Calculated properties

[PBEsol] Ba₃IrN₃ (P6₃/m, hexagonal): minimum plasma energy ħω_p over all directions = 0.71 eV, ω_p (maximum over directions) = 3.56 eV, RMS Fermi velocity v_F,rms = 2.48 10⁵ m/s, ρλ product = 29.6 10⁻¹⁶ Ω m², minimum ρλ over the transport axes = 11.1 10⁻¹⁶ Ω m², worst-axis ρλ product = 182.2 10⁻¹⁶ Ω m²
[r2SCAN+rVV10] Hf₂SnTe₂ (R3̄m, rhombohedral): minimum plasma energy ħω_p over all directions = 1.78 eV, ω_p (maximum over directions) = 4.11 eV, RMS Fermi velocity v_F,rms = 7.46 10⁵ m/s, ρλ product = 30.5 10⁻¹⁶ Ω m², minimum ρλ over the transport axes = 22.4 10⁻¹⁶ Ω m², worst-axis ρλ product = 114.5 10⁻¹⁶ Ω m²
[PBE] YAuPb (F-43m): minimum plasma energy ħω_p over all directions = 0.61 eV, ω_p (maximum over directions) = 0.61 eV, RMS Fermi velocity v_F,rms = 2.39 10⁵ m/s, ρλ product = 340.2 10⁻¹⁶ Ω m², minimum ρλ over the transport axes = 340.2 10⁻¹⁶ Ω m², worst-axis ρλ product = 340.2 10⁻¹⁶ Ω m²
[r2SCAN] antiperovskite Fe₃NiN: minimum plasma energy ħω_p over all directions = 3.66 eV, ω_p (maximum over directions) = 3.66 eV, RMS Fermi velocity v_F,rms = 2.76 10⁵ m/s, ρλ product = 11.1 10⁻¹⁶ Ω m², minimum ρλ over the transport axes = 11.1 10⁻¹⁶ Ω m², worst-axis ρλ product = 11.1 10⁻¹⁶ Ω m²